First-principles data

When CuCd2GaSe4 [Fmm2] is calculated with SCAN0, the theoretical electronic band gap is 2.17 eV.

We ran HSE03+SOC on RbSr2TaO5(010) [Immm, orthorhombic] (12.5 Å film) and found that its electron affinity is 2.73 eV.